formula	symmetry	system	functional	remark	result
GaAlP2	Pm	Zn substituting for Al (site 3 of 4), 12.5% Zn	GGA-PBEsol	-	cell parameter a 7.666 Å; length of lattice vector b 3.849 Å; unit-cell parameter c 10.96 Å; average distance from the impurity site to the 4 nearest atoms 2.345 Å; volumetric strain based on volume per atom -0.369 %
B₆C₃SeS₂	-	2D sheet	GGA-PBEsol	doubtful	ionization energy 4.8 eV